CoAuSn4 (P4/mmm) was studied in GGA-PBEsol, where its phonon-limited resistivity at 300 K equals 17.5 μΩ cm.
PtPd₂Cu (Cmmm) was studied in r²SCAN, where its phonon-limited resistivity at 300 K equals 7.1 μΩ cm.
SrHfCu₄Al₂ (P6̄m2) was studied in r²SCAN, where its phonon-limited resistivity at 300 K equals 26.1 μΩ cm.
Within r²SCAN, SrLaZn2Sb2 (P-3m1) (on the lattice of SrLaCu2Sb2) is found to have a phonon-limited resistivity at 300 K of 66.9 μΩ cm.
Within r²SCAN, BaRhAg₂ (R3m) is found to have a phonon-limited resistivity at 300 K of 12.2 μΩ cm.
C15b MgSnCu₄ was studied in r²SCAN, where its phonon-limited resistivity at 300 K equals 9.6 μΩ cm.
Within GGA-PBEsol, Sr2CdAu (Amm2) is found to have a phonon-limited resistivity at 300 K of 21.9 μΩ cm.
SrCaAg2 (Amm2) was studied in r²SCAN, where its phonon-limited resistivity at 300 K equals 13.7 μΩ cm.
Within GGA-PBEsol, LaRu2Ga2B (P4/mmm) is found to have a phonon-limited resistivity at 300 K of 24.3 μΩ cm.
Within r²SCAN, La₂OCl (R3̄m) is found to have a phonon-limited resistivity at 300 K of 50.4 μΩ cm.
Ta₃NbW₂Ru₂ (Pmm2) was studied in r²SCAN, where its phonon-limited resistivity at 300 K equals 13.3 μΩ cm.
Within GGA-PBEsol, Mg₂HfZrCu₄ (P4/mmm) is found to have a phonon-limited resistivity at 300 K of 16.2 μΩ cm.
Within r²SCAN, W₃TiC₄ (Amm2) is found to have a phonon-limited resistivity at 300 K of 62.9 μΩ cm.
Within GGA-PBEsol, NbWMoC₃ (Cm) is found to have a phonon-limited resistivity at 300 K of 23.7 μΩ cm.
ZrZnGa (C2/m) (keeping the ZrAuGa lattice) was studied in GGA-PBEsol, where its phonon-limited resistivity at 300 K equals 37.2 μΩ cm.
SrCu2GeSi (I4mm) (on the lattice of SrAg2GeSi) was studied in GGA-PBEsol, where its phonon-limited resistivity at 300 K equals 18.1 μΩ cm.